Computed values

DFT-PBEsol gives FLuTe [R-3m, no. 166] a shear modulus (VRH average) of 27.51 GPa, a Hill-averaged Young's modulus of 72.38 GPa, an elastic stiffness c11 of 109.0 GPa, an elastic stiffness c12 of 45.02 GPa and an elastic stiffness c13 of 31.09 GPa.